DFT results

Q: What does r2SCAN+rVV10 give for YAlSe3 (Cmc21) (temp. 300 K)?
A: The frequency below which heat is carried in 100 nm grains (50%) is 50 cm-1 and the frequency below which heat is carried in 100 nm grains (90%) is 130 cm-1.

Q: What does r2SCAN and r2SCAN+rVV10 give for ordered ZnTe0.8S0.2 (Imm2) (remark: signs depend on the cell's orientation)?
A: The Pockels coefficient (r42) is -3.31 pm/V, the Pockels coefficient (r23) is -3.07 pm/V, the Pockels coefficient (r13) is 2.94 pm/V, the Pockels coefficient (r51) is 2.90 pm/V and the Pockels coefficient (r33) is -0.07 pm/V.

Task: estimate the r2SCAN result for AgAlS2 (P3m1).
Answer: percent change of axes for 1 percent of volume (a) 0.38 and percent change of axes for 1 percent of volume (c) 0.24

Q: What does r2SCAN give for HfRh (Pm-3m)?
A: The strongest Raman line efficiency is 0 ×10⁻⁹ per cm per sr and the total Raman efficiency is 0 ×10⁻⁹ per cm per sr.